HSE06 predicts that Mg2Y3Ag (#123) (remark: doubtful: it includes the strain energy of another functional's geometry) has a formation energy of -0.21 eV per atom.
r²SCAN predicts that Hf2TiO6(001) surface (#136) (14.0 Å thin film) has an ionization energy of 4.93 eV.
M06-2X gives Li4Ca2MgSi2N6 (#12) a calculated widest gap near the Fermi level of 7.316 eV and a calculated gap between filled and empty levels of 7.316 eV.
PBEsol predicts that Li2Ga22Ge3 (#1) (two solute atoms near each other) has a shortest distance between the two Li atoms of 2.938 Å.
LDA+U predicts that CoTeMoO6 (P21212) (remark: not the ground state) has a magnetic moment of 0.33 μB per atom.
r²SCAN gives a (101)-oriented film of Mn2Co4Ga2C (about 8 Å thick, orientation given in the ordered crystal's axes, with iron in place of the outermost cobalt) (remark: doubtful) a work function of 4.50 eV.
rev-vdW-DF2 predicts that Sc3RhIn3Sn2(10-10) surface (#189) (19.0 Å thin film) (remark: doubtful: it includes the strain energy of another functional's geometry) has a surface energy of 0.81 J/m².
PBEsol gives RhPdAs (P-62m) a formation energy of -0.48 eV per atom.
LDA gives platinum-site iridium (IrPt) in HfPtSi (#62) (1 of 8 replaced) (remark: doubtful: it includes the strain energy of another functional's geometry) a substitution energy of 0.09 eV.
PBEsol+DMFT predicts that iron-site titanium (TiFe) in CoFe (#187) (1 of 18 replaced) has a largest lasting moment of a d shell in the paramagnet of 1.650 μB and a largest instantaneous moment of a d shell of 2.343 μB.
r²SCAN predicts that Pb substituting for Sb in LaYSbTe (R3m) (1 in 7) has a lattice constant a of 4.500 Å, a lattice constant c of 22.11 Å, a mean distance from the doped site to its 6 nearest neighbours of 3.140 Å and a change in volume per atom of 0.431 %.
r²SCAN predicts that Pd3Au3Ag (#176) has a volume of 16.4 Å³ per atom.
PBEsol gives Sr2FeO3 (#71) a density of states within about 0.4 eV of the Fermi level of 0.458 states/eV per atom, a spin polarisation near the Fermi level of -77.44 % and a largest spin moment on one atom of 2.584 μB. Experiment gives Sr2FeO3 (phase not stated) an ordered moment of 3.1 μB (for Fe).
r²SCAN gives Pt4Ni5 (#12) a shortest distance between two atoms of 2.547 Å.
LAK gives corundum-type In2O3(0001) surface (#167) (7.3 Å thin film) (remark: doubtful: it includes the strain energy of another functional's geometry) a surface energy of 1.45 J/m².
PBEsol gives the (100) surface of Ba2Au2Sn (Immm) (9.5 Å film) (remark: doubtful) a density of states within about 0.2 eV of the Fermi level of 0.526 states/eV per atom.
LDA predicts that Au3In4Sb2 (#156) (remark: doubtful) has a density of states within about 0.4 eV of the Fermi level of 0.352 states/eV per atom.
r2SCAN-L gives vanadium-site molybdenum (Mo_V) in BaV2P2 (#139) (1 of 10 replaced) (remark: doubtful: it includes the strain energy of another functional's geometry) a substitution energy of 0.37 eV.
HSE06 predicts that Pd18Tl2In25 (#12) (two solute atoms near each other) has a density of states within about 0.4 eV of the Fermi level of 0.227 states/eV per atom.
r2SCAN+SOC gives a neutral Rh-on-Al antisite (next to 8 Rh) in Rh3CuAl4 (Pmmm) (32-atom cell) a density of states within about 0.4 eV of the Fermi level of 0.427 states/eV per atom.
r²SCAN gives Cd2SeTe(010) surface (#8) (4.5 Å thin film) a calculated smallest direct gap of 2.578 eV.
MACE-MPA-0 (machine-learned potential) gives a neutral V-on-Zr antisite in ZrVMn4 (F-43m) (24-atom cell, from the pure elements) a formation energy of 0.27 eV.
PET-OMat-S (machine-learned potential) gives a neutral missing fluorine atom (VF) in LuF3 (#221) (lutetium-rich, 32 atoms/cell) a formation energy of 1.10 eV.
r²SCAN predicts that AgCuF3 (#62) (remark: doubtful: it relaxed to a cell whose proportions differ from the given one's by over 8%) has a largest spin moment on one atom of 0.785 μB.